Calculated properties

Formula  Symmetry  Case  Theory  Result
Al4Zr3O12  R-3, No. 148  -  GGA-PBEsol  mean atomic volume 10.5 Å3/atom
Ti3Ni3Ge2Si  P-62m, No. 189  -  PET-OMat-S (machine-learned potential)  C44 107.5 GPa; νH 0.290; longitudinal sound velocity vl (polycrystalline) 6.262 km s⁻¹; S-wave velocity of the polycrystalline material 3.405 km s⁻¹; Debye temperature ΘD from the average sound velocity 473.0 K
Bi2Sb2STe5  P2/m, No. 10  2D sheet, 1 monolayer  sX-LDA  computed lowest direct band-gap energy E_dir 1.184 eV
LaOsGe3  I4mm, No. 107  -  HSE06 hybrid DFT  computed electronic band gap 0.00 eV
Ba5SrLa2In8  I4/mmm, No. 139  -  r2SCAN meta-GGA  mean atomic volume 36.0 Å3/atom
Sr2IrCu3Ga4  P-4m2, No. 115  neutral Cu vacancy (4-fold site), supercell of 30 atoms  r2SCAN meta-GGA  D(E) averaged from about 0.4 eV below to about 0.4 eV above EF 0.471 states/eV per atom
CaPb2O2Cl2  C2/m, No. 12  -  r2SCAN+rVV10  average layer spacing d_avg 6.383 angstrom
SrPt2Cd4  P42/mnm  neutral Sr vacancy, 28-atom cell, from the pure elements  GGA-PBEsol  defect formation enthalpy ΔHf 3.75 eV
FeCo6Ni5  Immm, No. 71  -  r2SCAN meta-GGA  longitudinal sound velocity vl (polycrystalline) 5.859 km s⁻¹; S-wave velocity of the polycrystalline material 2.860 km s⁻¹; Debye temperature ΘD from the average sound velocity 433.3 K
Au2Cu4Sn3Bi3  P3m1  -  HSE06 hybrid DFT  D(E) averaged from about 0.4 eV below to about 0.4 eV above EF 0.371 states/eV per atom
LaCoGe3  I4mm  (100) surface, 8.6 Å film  GGA-PBEsol  surface energy per unit area 1.18 J/m2
GaAl5P2As4  P3m1  neutral Ga-on-Al antisite (site 5 of 5), 48-atom cell  r2SCANh  computed widest DOS gap near the Fermi level EF 2.163 eV; computed energy gap between occupied and unoccupied states 2.163 eV